Calculated properties

Compound & Symmetry & Case & Method & Remark & Result \\
\hline
tetragonal barium titanium oxide & - & Pt interstitial (Pt_i) & DD-RSH-CAM & the perfect host is probably unstable at 0 K & d_min(Pt–O), q = +4 1.89 Å; d_min(Pt–O), q = +3 1.90 Å; d_min(Pt–O), q = +2 2.00 Å \\
wurtzite beryllium monoxide & - & Pt interstitial (Pt_i) & DFT-HSE06 & - & d_min(Pt–O), q = +4 1.94 Å; d_min(Pt–O), q = +3 1.96 Å; d_min(Pt–O), q = +2 1.89 Å; d_min(Pt–O), q = +1 1.89 Å; d_min(Pt–O), q = 0 1.90 Å; d_min(Pt–Be), q = -2 1.99 Å \\
α-quartz germanium oxide & - & Pt dopant on a Ge site (Pt_Ge) & DD-RSH-CAM & this charge state isn't settled & d_min(Pt–O), q = +6 1.89 Å; Δr(Pt) from the lattice site, q = +6 2.00 Å; d_min(Pt–O), q = +5 1.90 Å; Δr(Pt) from the lattice site, q = +5 2.01 Å \\
orthorhombic PbZrO3 (lead zirconium oxide) & #55 & Pt interstitial (Pt_i) & DFT-r2SCAN & - & d_min(Pt–O), q = +4 2.05 Å; d_min(Pt–O), q = +3 2.04 Å; d_min(Pt–O), q = +2 2.04 Å; d_min(Pt–O), q = 0 2.05 Å; d_min(Pt–O), q = -2 2.44 Å; d_min(Pt–Pb), q = -4 2.59 Å \\